formula, symmetry, theory, result
LiGdS₂, "I4₁/amd, tetragonal", DFT (r2SCAN), first-neighbor distance r(Gd–S) 2.74 Å; first-neighbor distance r(Li–S) 2.74 Å
Ba₂AlNbO₆, "R3̄m, rhombohedral", DFT (r2SCAN), first-neighbor distance r(Al–O) 1.91 Å; first-neighbor distance r(Nb–O) 1.95 Å; first-neighbor distance r(Ba–O) 2.74 Å